DFT results

- monoclinic Ir$_8$As$_{23}$N (Pm), (001) facet: r²SCAN surface energy 1.10 J/m²
- tetragonal Pb$_{31}$MoSe$_{32}$ (I4/mmm): r2SCAN+rVV10 shear modulus 26 GPa, Young's modulus 67 GPa
- trigonal Ba$_2$NiSn$_6$ (P$\bar{3}$m1), (10$\bar{1}$0) facet: r²SCAN (remark: on (10−10), next to Ba and Sn) energy of NH3's fragments side by side in r2SCAN 0.66 eV
- monoclinic AgCd$_8$Sb$_{15}$ (C2): HSE calculated band gap 0.38 eV